DFT results

Formula, Case, Functional, Remark, Excess energy over a mechanical mixture of 0.75 perovskite SrTiO3 and 0.25 perovskite CaTiO3 [meV per formula unit]
(110) SrTiO3/CaTiO3 perovskite SL, "3 and 1 cation planes in turn, stress-free", r2SCAN+rVV10, not checked against measurements, 47.8